Q: What does LAK on r2SCAN geometries give for an In atom (bonded to 6 O at 2.10 to 2.34 Å) in amorphous InGaZnO4 of low density (5.53 g/cm³) (defect-free, quenched sample 2) (remark: such values missed their lab check, which had only other elements; a learned potential made the glass)?
A: The ¹¹⁵In nuclear quadrupole coupling constant (C_Q) is -185 MHz.